Calculated properties

When Magnéli phase V₈O₁₅ (+2.25% uniaxial strain along [010]) is calculated with HSE, the max. atomic spin moment m_s is 1.420 Bohr magnetons.

When potassium niobate in No. 38 is calculated with r²SCAN, the computed band gap E_g is 2.40 eV.